r2SCAN ΔSCF on r2SCAN+rVV10 geometries run on pristine Ru(0001), C atom (in CH3; bonded to 3 H, and to 3 Ru of the surface) of reacted Hf(MeCp)2Me(OMe) (split into C13H17HfO (on Ru) and CH3 (on Ru)), coverage 0.63 per nm² (remark: not checked against measurements; other products may be lower) finished: core-level C 1s binding-energy shift (relative to C bonded to 3 H and Hf in gaseous Hf(MeCp)2Me(OMe), after adding the adsorbate-free surface's work function) = 1.13 eV, initial-state part of the C 1s shift (relative to C bonded to 3 H and Hf in gaseous Hf(MeCp)2Me(OMe), after adding the adsorbate-free surface's work function) = 3.81 eV, final-state (screening) part of the C 1s shift (relative to C bonded to 3 H and Hf in gaseous Hf(MeCp)2Me(OMe), after adding the adsorbate-free surface's work function) = -2.68 eV